Computed values

r²SCAN+rVV10 gives lutetium titanate (110)/tetragonal barium titanate (110) a work of separation (WoS) of 1.35 J m-2, a minimum atom–atom distance between film and substrate of 1.82 Å and an interfacial dipole energy of -0.315 eV.